## Al(CH3)2Cl + (CH3)3CNH2 → Al((CH3)3CNH)(CH3)2 + HCl (protonolysis, gas phase)
ωB97X-D3(BJ) results
new Al–N bond length in the first product: 1.78 Å
Mayer bond order of the new Al-N bond in the first product: 1.21
Al Hirshfeld charge (first product): 0.56 e
distance between the newly bonded H and Cl atoms in the second product: 1.28 Å
H–Cl Mayer bond order in the second product (new bond): 0.99

## bilayer of GaSe-type GaInS2 (S-Ga-In-S from the bottom) on HfSe2 in AbC BccB stacking, sites labeled bottom to top, uppercase for anions and lowercase for cations, strained to the same lattice parameter
HSE06-D3(BJ) on r²SCAN+rVV10 geometries results
remark: not checked against measurements
electrostatic potential jump from the vacuum below to the vacuum above: -427.5 mV

## HfO2 [Pca21], complex formed by silicon on the hafnium site and scandium on the hafnium site, charge 0, spin 1/2, about C1 symmetry, nucleus: Sc with 7 O at 2.03 to 2.57 Å, part of the defect, 2.57 Å from the atom with the most spin
HSE results
remark: transition-metal guests' couplings missed their lab check; a lower, rearranged state exists; the electron may be partly the host's own
smallest-magnitude principal value of the ⁴⁵Sc hyperfine tensor: 0.95 MHz
⁴⁵Sc A-tensor principal component of intermediate magnitude: -2.01 MHz
principal ⁴⁵Sc hyperfine coupling constant (largest in magnitude): -2.08 MHz
⁴⁵Sc hyperfine A_iso (core-polarization term): 0.23 MHz

## MoN [Pnma], Bi on N's site
RPBE on r²SCAN geometries results
remark: not checked against measurements; the perfect host can distort, which makes this less sure
defect formation energy of dissolved Bi, chemical potentials set by bulk Bi and N2: 10.02 eV